Relaxed structures from a DFT study of the reaction C2H4(g) → C2H4* (addition to dangling bonds; one C atom bonds to the bare site) at a bare C atom on otherwise H-covered diamond(110)

They can include metastable forms and reference structures, such as a clean host or a free molecule. Learned potentials proposed many of the starting structures, and made any amorphous part.

A slab (C98H51, net moment 1 μB), relaxed in r2SCAN+rVV10 with the first 48 atoms held:
149
Lattice="10.0618 0 0 0 10.6722 0 0 0 22.5" pbc="T T F"
H 0 0.266 6
H 2.515 0.266 6
H 5.031 0.266 6
H 7.546 0.266 6
H 1.258 2.402 6
H 3.773 2.402 6
H 6.289 2.402 6
H 8.804 2.402 6
H 0 3.823 6
H 2.515 3.823 6
H 5.031 3.823 6
H 7.546 3.823 6
H 1.258 5.96 6
H 3.773 5.96 6
H 6.289 5.96 6
H 8.804 5.96 6
H 0 7.381 6
H 2.515 7.381 6
H 5.031 7.381 6
H 7.546 7.381 6
H 1.258 9.517 6
H 3.773 9.517 6
H 6.289 9.517 6
H 8.804 9.517 6
C 0 0.889 6.882
C 2.515 0.889 6.882
C 5.031 0.889 6.882
C 7.546 0.889 6.882
C 1.258 1.779 6.882
C 3.773 1.779 6.882
C 6.289 1.779 6.882
C 8.804 1.779 6.882
C 0 4.447 6.882
C 2.515 4.447 6.882
C 5.031 4.447 6.882
C 7.546 4.447 6.882
C 1.258 5.336 6.882
C 3.773 5.336 6.882
C 6.289 5.336 6.882
C 8.804 5.336 6.882
C 0 8.004 6.882
C 2.515 8.004 6.882
C 5.031 8.004 6.882
C 7.546 8.004 6.882
C 1.258 8.893 6.882
C 3.773 8.893 6.882
C 6.289 8.893 6.882
C 8.804 8.893 6.882
C 1.258 2.669 8.126
C 3.773 2.67 8.126
C 6.289 2.67 8.125
C 8.804 2.669 8.126
C 0 3.556 8.126
C 2.515 3.556 8.126
C 5.031 3.553 8.114
C 7.547 3.556 8.126
C 1.258 6.227 8.126
C 3.773 6.227 8.124
C 6.289 6.227 8.124
C 8.804 6.227 8.126
C 0 7.114 8.126
C 2.516 7.114 8.126
C 5.031 7.114 8.125
C 7.546 7.114 8.126
C 1.258 9.783 8.127
C 3.773 9.784 8.127
C 6.289 9.784 8.127
C 8.804 9.783 8.127
C 0 10.671 8.126
C 2.516 10.671 8.126
C 5.031 10.671 8.126
C 7.546 10.671 8.126
C 0 0.892 9.388
C 2.515 0.893 9.389
C 5.031 0.894 9.39
C 7.546 0.893 9.389
C 1.258 1.777 9.388
C 3.772 1.774 9.386
C 6.289 1.775 9.384
C 8.804 1.776 9.388
C 0 4.449 9.387
C 2.516 4.45 9.386
C 5.031 4.457 9.383
C 7.546 4.451 9.386
C 1.257 5.334 9.387
C 3.772 5.335 9.382
C 6.29 5.335 9.382
C 8.804 5.334 9.387
C 0 8.007 9.388
C 2.517 8.004 9.39
C 5.031 8.005 9.388
C 7.545 8.005 9.39
C 1.259 8.889 9.389
C 3.774 8.89 9.389
C 6.288 8.89 9.389
C 8.803 8.89 9.389
C 5.031 3.507 10.53
C 1.259 2.687 10.619
C 3.781 2.708 10.633
C 6.281 2.707 10.63
C 8.802 2.687 10.619
C 0 3.539 10.618
C 2.514 3.547 10.621
C 7.547 3.546 10.621
C 1.257 6.242 10.619
C 3.778 6.234 10.617
C 6.285 6.234 10.617
C 8.805 6.242 10.619
C 0 7.096 10.619
C 2.519 7.09 10.623
C 5.031 7.091 10.618
C 7.543 7.09 10.623
C 1.259 9.801 10.619
C 3.774 9.801 10.619
C 6.288 9.801 10.619
C 8.803 9.802 10.62
C 0 10.654 10.619
C 2.516 10.655 10.62
C 5.031 10.656 10.621
C 7.545 10.655 10.62
H 0.004 0.578 11.534
H 2.517 0.58 11.535
H 5.032 0.58 11.537
H 7.541 0.582 11.536
H 1.261 2.091 11.535
H 3.802 2.108 11.546
H 6.259 2.106 11.54
H 8.802 2.089 11.534
H 0 4.136 11.534
H 2.505 4.146 11.534
H 7.554 4.147 11.534
H 1.253 5.644 11.534
H 3.804 5.611 11.518
H 6.259 5.612 11.519
H 8.808 5.644 11.534
H 0 7.693 11.534
H 2.521 7.686 11.539
H 5.031 7.685 11.535
H 7.542 7.686 11.539
H 1.259 9.204 11.535
H 3.774 9.205 11.535
H 6.288 9.205 11.535
H 8.803 9.205 11.536
H 5.022 3.877 13.069
H 7.075 2.673 13.682
C 5.11 3.352 14.017
C 6.216 2.698 14.344
H 4.252 3.379 14.679
H 6.311 2.165 15.283
